Simulation summary

We ran r2SCAN on Mn3Co4Ga (space group I4/mmm) and found that its mean phonon frequency (Mn) is 241 cm-1, its mean phonon frequency (Co) is 221 cm-1 and its mean phonon frequency (Ga) is 191 cm-1.

We ran r²SCAN+rVV10 on Bi8Se9 (space group R-3m) and found that its mean phonon frequency is 97 cm-1, its Debye temperature of the mean phonon frequency is 186 K, its widest phonon gap is 0 cm-1, its zero point energy is 18.1 meV/atom and its isochoric specific heat at 298 K is 0.174 J/(g K).

When alpha-Ni2P2O7 is calculated with r²SCAN+U, the mean phonon frequency (Ni) is 212 cm-1, the mean phonon frequency (P) is 648 cm-1 and the mean phonon frequency (O) is 536 cm-1.

We ran r2SCAN on ordered NiGe0.5Si0.5 (space group P2_1/m) and found that its mean phonon frequency (Ni) is 201 cm-1, its mean phonon frequency (Ge) is 182 cm-1 and its mean phonon frequency (Si) is 306 cm-1.

We ran r2SCAN on MgAuO2 (space group Cmmm) and found that its mean phonon frequency is 325 cm-1, its Debye temperature of the mean phonon frequency is 623 K, its widest phonon gap is 0 cm-1, its zero point energy is 60.4 meV/atom and its isochoric specific heat at 298 K is 0.313 J/(g K).

We ran r²SCAN+rVV10 on Al(OH)2Br·2H2O (space group C2/c) and found that its mean phonon frequency (Al) is 430 cm-1, its mean phonon frequency (O) is 469 cm-1, its mean phonon frequency (H) is 1633 cm-1 and its mean phonon frequency (Br) is 78 cm-1.

We ran r2SCAN on langasite-type Sr3Ga3NbSi2O14 and found that its mean phonon frequency (Sr) is 132 cm-1, its mean phonon frequency (Ga) is 248 cm-1, its mean phonon frequency (Nb) is 246 cm-1, its mean phonon frequency (Si) is 587 cm-1 and its mean phonon frequency (O) is 467 cm-1.

When tetragonal ZnP2 is calculated with r2SCAN, the mean phonon frequency (Zn) is 156 cm-1 and the mean phonon frequency (P) is 320 cm-1.